First-principles data

With HSE06, we obtain for Al2PSb (space group R3m) a calculated min. direct gap of 1.075 eV. Calculations on trigonal SnBi₄S₇ (space group P3̄m1, #164) (uniaxially strained by +1.2% along [112̄0]) with HSE06 yield a calculated min. direct gap of 1.132 eV. Calculations on monoclinic K₂NaH₂F (space group Cm, #8) (biaxially strained by -1.2% in the (001) plane) with GW (G₀W₀@r2SCAN) yield a calculated min. direct gap of 6.526 eV. Calculations on tetragonal AgSc₂AsSe₂ (space group I4̄m2, #119) with HSE06 yield a calculated min. direct gap of 2.425 eV. Calculations on low-pressure Mg₃BN₃ (biaxially strained by +1.5% in the (0001) plane) with r2SCANh yield a calculated min. direct gap of 2.332 eV, a strain energy per atom of 3.799 meV per atom and an average in-plane stress (tensile positive) of 3.206 GPa. With HISS, we obtain for cubic NaGaH₄ (space group F4̄3m, #216) a calculated min. direct gap of 6.322 eV, a hole effective mass (harmonic mean over directions) of 0.809 m_e, a modulus of rigidity (Hill average) of 2.92 GPa, a Hill Young's modulus E_H of 8.17 GPa, a single-crystal elastic constant C11 of 19.48 GPa and a single-crystal elastic constant C12 of 10.18 GPa. With EV93, we obtain for orthorhombic Li₂PbS₃ (space group Imm2, #44) a calculated min. direct gap of 1.386 eV. Calculations on YGaO2S (space group P4mm) (on the lattice of YAlO2S) with r2SCAN yield a calculated min. direct gap of 2.969 eV.